Computed values

Crystal	Symmetry	System	Method	Remark	Electron band mass [m_0]
C4Se6	P21/c	-	MGGAC	doubtful	1.64
LaSn2BiO6	R-3	+0.5% uniaxial strain along [11-20]	DFT (r2SCAN)	-	0.83
Ga6Al2Se5S3	P3m1	-	rev-vdW-DF2	-	0.64
alpha-nickel(II) molybdate	-	+2.4% equibiaxial strain in (001)	DFT (r2SCAN)	doubtful	1.90
rhombohedral Ga2AsPO6	R3m, #160	-	DFT-PBEsol	-	0.39
monoclinic digallium trisulfide	Cc, #9	sheared by +1.12% between the [001] and [010] axes	DFT (r2SCAN)	-	0.28
trigonal BAl2P2As	P3m1, #156	-	WC	doubtful	0.18
Lu2O3	Cmcm	-	DFT (r2SCAN)	-	0.65
Sr2MgH6	P-3m1	+1% uniaxial strain along [11-20]	DFT-PBEsol	doubtful	0.40
trigonal Cd3Se2Te	P3m1, #156	-	DFT (r2SCAN)	-	0.08
C17H10N5O8Se4	P-1	-	PBEsol+D3(BJ)	doubtful	6.61
Sr2Cu2HfSe5	C2/m	-	DFT (r2SCAN)	doubtful: the gap is so narrow that the bands may be inverted	0.38
rhombohedral BaSr2CaSn2Ti2O12	R3m, #160	-	r2SCAN+rVV10	-	1.38
monoclinic YScGe2O7	C2, #5	-	HSEsol	-	0.46
Cs6OSe2	P-3m1	-	MVS	-	0.48
CFN	Pmmn	-	HLE17	-	0.88
tetragonal BaSrZr2O6	P4/mmm, #123	-	DFT-PBEsol	-	0.48
monoclinic tantalum(V) oxide (Ta2O5)	C2/m, #12	-	WC	-	0.72
orthorhombic Mg2Pb3S3Se2	Imm2, #44	-1% equibiaxial strain in (001)	DFT-PBEsol	-	0.26
urea (CH4N2O)	-	P = 3 GPa	DFT (LDA)	doubtful	0.76
C6H5NO3	P21/m	at 1 GPa	TPSS	-	2.30
monoclinic Cd5Be2STe6	Cm, #8	-	DFT-PBEsol	-	0.11
tetragonal Cd4SSeTe2	P-4m2, #115	-	WC	-	0.05
CdZn2HgTe4	I-4	-	GLLB-SC	-	0.06
monoclinic Te2AsPCl2	Cm, #8	-	r2SCAN+D3(BJ)	-	0.28
CaAlCuS3	Cmcm	-	DFT-PBEsol	doubtful	0.61
monoclinic Ca2USb2O10	C2/m, #12	-	DFT-PBEsol	doubtful	6.49
triclinic C4H8N2O2Se	P-1, #2	P = 1.5 GPa	rVV10	doubtful	3.17
cubic NaBaZnBi	F-43m, #216	-	DFT (LDA)	doubtful	0.18
monoclinic SnGe2S3	P21/m, #11	lattice fixed to that of SnGe2Se3	rev-vdW-DF2	-	0.21
orthorhombic MgHgTe2	Pmn21, #31	+1.5% strain applied along the [010] axis	rSCAN	-	0.10
trigonal CsRbPdC2	P3m1, #156	-	MS0	-	0.52